First-principles data

GaAs, vacancy–carbon defect pair (VAs–CAs), charge -1, spin 1/2, about C1 symmetry, nucleus: As with 4 Ga at 2.44 to 2.51 Å, 2.48 Å from the atom with the most spin by PBEsol on HSE06 geometries (remark: this charge is never the stable one; the isotropic part lacks core polarization; in a test radical the isotropic part was over 25% off the all-electron value) => isotropic ⁷⁵As hyperfine coupling a 109 MHz, axial ⁷⁵As hyperfine coupling b (A∥ = a + 2b) 16.0 MHz
monoclinic ZrO2 (P21/c), vacancy–yttrium defect pair (VO–YZr), charge 0, spin 1/2, on the O site with 3 Zr at a mean 2.09 Å, about C1 symmetry, nucleus: Zr with 6 O at 2.05 to 2.27 Å, 3.49 Å from the atom with the most spin by r²SCAN on HSE06 geometries => net spin on the atom (in its Voronoi cell) 0.224 electrons